First-principles data

Calculations on a nitrogen–oxygen defect pair (NAs–OAs) in ZB GaAs (charge 0, spin 1/2, about Cs symmetry, nucleus: As with 4 Ga at 2.45 to 2.48 Å, 5.65 Å from the atom with the most spin) with DD-PBE0 on HSE06 geometries (remark: this charge is never the stable one) yield a C_Q(⁷⁵As) of 17.9 MHz and a N↑ − N↓ in the atom's Voronoi cell of 0.017 electrons.